Computed values

Task: estimate the PET-OMAD-S (machine-learned potential) result for a neutral Ge vacancy in Si2CGe in R3m (28-atom cell, from the pure elements).
Answer: defect formation energy -0.8 eV

Q: What does PET-MAD-S 1.6 (machine-learned potential) give for a neutral missing tantalum atom (site 2 of 2) in NbTa3C4 in I4/mmm, no. 139 (32-atom simulation cell, with respect to the elemental phases)?
A: The defect formation energy is 4.0 eV.

Q: What does r²SCAN give for a neutral Na vacancy in NaTaN2 in R-3m (28-atom cell, from the pure elements) (remark: doubtful)?
A: The defect formation energy is 3.0 eV.

Q: What does LDA give for a neutral missing antimony atom (site 1 of 5) in Al3Ga3PSb5 in P3m1, no. 156 (36-atom simulation cell, with respect to the elemental phases) (remark: doubtful)?
A: The defect formation energy is 2.8 eV.

Q: What does r²SCAN give for a neutral missing niobium atom (site 2 of 4) in VNb4Ta3N8 in Cm, no. 8 (32-atom simulation cell, with respect to the elemental phases)?
A: The defect formation energy is 4.0 eV.

Q: What does GGA-PBEsol give for a neutral boron interstitial defect in InZr2C MAX phase (32-atom simulation cell, with respect to the elemental phases)?
A: The defect formation energy is 1.5 eV.

Task: estimate the PET-OMat-S (machine-learned potential) result for a neutral missing tungsten atom in VWS2Se2 in P-6m2, no. 187 (24-atom simulation cell, with respect to the elemental phases) (remark: doubtful: it includes the strain energy of another functional's geometry).
Answer: defect formation energy 4.2 eV

Q: What does MACE-MPA-0 (machine-learned potential) give for a neutral iron-on-cobalt antisite in NiCo2Fe3 in P4/mmm, no. 123 (24-atom simulation cell, with respect to the elemental phases)?
A: The defect formation energy is 0.1 eV.